First-principles data

r2SCAN on r2SCAN+rVV10 geometries predicts that a surface Pd atom (bonded to 9 Pd, and to Cl of the adsorbate; 0.1 Å above the adsorbate-free surface's top heavy atom; one of 6 alike) beside the adsorbed product of the step TiCl4 → TiCl3* + Cl* on clean Pd(111) (adsorbate coverage of 0.95 per nm²) (remark: the product may have lower forms) has a Bader charge of Pd (ground state) of 0.07 e, a Bader charge of Pd (with the core hole, counting its charge) of 0.25 e and a range of the initial-state Pd 3d5/2 shifts over the like atoms (highest less lowest) of 0.16 eV.
r²SCAN predicts that Pd migration by the vacancy mechanism in Mo3Si in Pm-3n (on Mo's site, paired with a vacancy of Mo) has a Bader charge of Pd (at the transition state) of -0.69 e, a magnetic moment of Pd (at the transition state) of 0 μB, a relaxation volume (at the transition state) of -1.9 Å³, a shortest Pd-Si distance (at the transition state) of 2.48 Å and a shortest Pd-Mo distance (at the transition state) of 2.59 Å.